Computed values

With hybrid DFT (HSE06), we obtain for a W_i center in cristobalite-like germanium(IV) selenide (I-42d) a d_min(W–Se), q = -3 of 2.45 Å and a d_min(W–Se), q = -4 of 2.43 Å.